crystal; symmetry; system; method; calculated band gap [eV]; experimental value
Cu5NiSn2; Amm2; at 10 GPa; SCAN; 0.00; -
LiPt2Sn; Fm-3m; -; DFT-LDA; 0.00; -
ZrV5CN5; P3m1; -; DFT-LDA; 0.00; -
TiTaWSi6; P2; -; WC; 0.00; -
In3AlN4; R3m; -; HSE06 hybrid DFT; 1.03; -
SnPbSSe; P3m1; -; GW (G0W0@LDA); 0.91; -
MnFePtCo; Pmmm; +0.5% biaxial strain in the (100) plane; DFT (PBE); 0.00; -
YFeTe3; Pm-3m; -; DFT (PBE); 0.00; -
Cu2NiSn; Amm2; +2% biaxial strain in the (001) plane; DFT (PBEsol); 0.00; -
B27 TiSi; -; +0.5% uniaxial strain along [010]; DFT (PBEsol); 0.00; unstrained TiSi (Pnma): band gap 0 eV (metallic, no gap)
SnGeSTe; R3m; -; DFT (PBE); 0.19; -
zinc-blende AlSb; -; +2.4% biaxial strain in the (111) plane, other dimensions held; DFT (PBEsol); 0.84; unstrained AlSb (zincblende, F-43m): band gap 1.63 eV
Cs4AlNbBr12; R-3m; -; DFT (PBE); 0.29; -
ScTaO4; P21/c; -; HSE06 hybrid DFT; 5.23; -
HfSi2N4; R3m; -; GFN1-xTB (tight binding); 1.41; -
MgZnSSe; P3m1; +1.5% biaxial strain in the (0001) plane; HSE06@PBE; 2.56; -